DFT results

## SrCu4Al8 (I4/mmm, tetragonal)
DFT (r2SCAN) results
electrons per atom (filled shells, Cu 3d): 9.7
band centre from the Fermi level (filled shells, Cu 3d): -4.14 eV
electrons per atom (filled shells, Al 3p): 2.4
band centre from the Fermi level (filled shells, Al 3p): -4.06 eV

## Dy3Cu4Si4 (Immm, orthorhombic)
DFT (r2SCAN) results
electrons per atom (filled shells, Dy 5d): 2.4
band centre from the Fermi level (filled shells, Dy 5d): -2.79 eV
electrons per atom (filled shells, Cu 3d): 9.7
band centre from the Fermi level (filled shells, Cu 3d): -3.45 eV
electrons per atom (filled shells, Si 3p): 3.2
band centre from the Fermi level (filled shells, Si 3p): -2.94 eV

## ScPd4Au5 (P-1, triclinic)
DFT (r2SCAN) results
mean Bader charge (Sc): 1.71 e
mean Bader charge (Pd): -0.13 e
mean Bader charge (Au): -0.24 e

## CaNi3ZnC (P6/mmm)
DFT (r2SCAN) results
formation energy: -0.3 eV/atom

## BaSr2IrO5 (Immm, orthorhombic)
DFT (r2SCAN) results
mean Bader basin volume (Ba): 23.8 Å³
mean Bader basin volume (Sr): 16.5 Å³
mean Bader basin volume (Ir): 11.9 Å³
mean Bader basin volume (O): 13.6 Å³

## CsAlP2O7 (P21/c, monoclinic)
DFT (r2SCAN) results
nearest neighbours (P–O): 1.50 Å
nearest neighbours (Al–O): 1.89 Å
nearest neighbours (Cs–O): 2.97 Å

## Y3ScS4 (Cmmm, orthorhombic)
DFT (r2SCAN) results
absorption of a small sphere in water (400 to 700 nm): 65 μm²/μm³
absorption of a small sphere in water (700 to 1350 nm): 2.6 μm²/μm³

## Ba2LaBiO6 (C2/m, monoclinic)
DFT (r2SCAN) results
shear modulus: 43.0 GPa
Young's modulus: 115 GPa
Poisson ratio: 0.33
density: 7.00 g/cm³
hydrostatic bulk modulus: 114 GPa
universal anisotropy index: 1.1